Simulation summary

formula; symmetry; theory; formation energy from the elements [eV per atom]
Mn₂SrAs₂; P3̄m1; LAK; -0.88